Simulation summary

Crystal & Symmetry & Functional & Mean density of states in a window of roughly ±0.2 eV centred on EF [states/eV per atom] & Arithmetic mean of the Voigt and Reuss shear moduli [GPa] & Modulus of elasticity (Hill average) [GPa] & Elastic tensor component C11 [GPa] & Elastic tensor component C12 [GPa] & Elastic tensor component C13 [GPa] \\
\hline
LaCoGa5 & No. 123 & PBEsol & 0.334 & 56.31 & 139.5 & 171.5 & 43.53 & 49.92 \\